Computed values

1. CsRb2KF4 (space group Imm2): r2SCAN+D3(BJ) effective mass of electrons 0.58 m0